{"formula": "monoclinic zirconia", "case": "Zr self-interstitial, charge 0, atom: Zr with 7 O at 2.14 to 2.44 Å and 3 Zr at 2.61 to 2.86 Å, part of the defect", "xc": "r²SCAN ΔSCF", "remark": "such values missed their lab check, which had only other elements", "Zr 3d core-level shift relative to the perfect crystal [eV]": -3.87, "initial-state contribution to the Zr 3d core-level shift relative to the perfect crystal [eV]": -2.68, "core-hole screening component of the zirconium 3d XPS chemical shift vs. the defect-free crystal [eV]": -1.19}
{"formula": "bixbyite In2O3", "sg": "Ia-3", "case": "N on O's site next to Zr on In's site, charge 0, on the In site with 6 O at 2.13 to 2.23 Å, atom: Zr with 1 N at 2.07 Å and 5 O at 2.09 to 2.24 Å, part of the defect", "xc": "HSE06 ΔSCF on r²SCAN geometries", "remark": "such values missed their lab check, which had only other elements", "Zr 3d core-level shift with respect to Zr_In in the +1 charge state [eV]": -0.96}
{"formula": "ordered Hf0.5Zr0.5O2", "sg": "Pc", "case": "substitutional Sr impurity at the Hf site, polar orthorhombic phase, Hf and Zr in alternate (001) planes, charge -2, atom: Zr with 7 O at 1.99 to 2.36 Å, 3.7 Å from the defect", "xc": "PBEsol ΔSCF on r²SCAN geometries", "remark": "such values missed their lab check, which had only other elements", "Zr 3d core-level shift relative to the perfect crystal [eV]": -0.48}
{"formula": "non-crystalline ZrO2 layer over a non-crystalline Al2O3 underlayer", "case": "Zr atom (bonded to 6 O at 2.01 to 2.45 Å; 2.2 Å from the defect's centre; 2.8 Å into the amorphous ZrO2 from the interface) at an O vacancy (charge 0; 1.7 Å into the amorphous ZrO2 from the interface) in a stack", "xc": "PBEsol ΔSCF on HSE06 geometries", "remark": "atoms' shifts narrowly missed their lab check; one small model of the interface", "defect-induced shift in the Zr 3d binding energy of the same atom [eV]": -0.54, "Zr 3d core-level shift in the initial-state approximation, with respect to the same atom in the absence of the defect [eV]": -0.10, "ΔEB^final(Zr 3d), screening term only, vs. the same atom without the defect [eV]": -0.44}